Calculated properties

crystal; case; functional; remark; result
Br in place of one Si atom 4.6 Å below the Si/Ti-terminated C54-TiSi2(131) surface; axes a < b < c; RPBE on rescaled rev-vdW-DF2 geometries; the same calculation in rev-vdW-DF2 missed its lab check on pure metals; incorporation energy of Br in place of Si (Br supplied by gaseous HBr minus ½ H2, displaced atom going to crystalline Si) 2.40 eV
single Ir-for-Mo substitution 2.4 Å deep in the Si-terminated (10-11) slab of hexagonal MoSi2; -; r2SCAN+rVV10 on rescaled rev-vdW-DF2 geometries; the same calculation in rev-vdW-DF2 missed its lab check on pure metals; "reaction energy ΔE for host + Ir(s) → Ir-substituted host + Mo(s) -0.10 eV; segregation energy ΔE_seg referenced to a like site 4.6 Å beneath the surface (negative values favour this site) -0.71 eV"